First-principles data

Calculations on Sc2IrNi3 (No. 166) with AM05 yield an atomic volume of 13.9 Å³ per atom.
Calculations on IrCd2 (No. 225) with PBEsol (remark: without LO-TO splitting) yield a highest Γ-point phonon frequency of 148 cm⁻¹.